formula  case  method  expectation value of the S² operator with the atoms 0.7 Å apart  expectation value of the S² operator with the atoms 0.8 Å apart  expectation value of the S² operator with the atoms 0.9 Å apart  expectation value of the S² operator with the atoms 1 Å apart  expectation value of the S² operator with the atoms 1.1 Å apart  expectation value of the S² operator with the atoms 1.2 Å apart
an isolated pair of neutral Y and Zr atoms  lowest electronic state found, spin-unrestricted  scalar-relativistic r²SCAN  0.76  0.77  0.75  3.76  0.76  3.76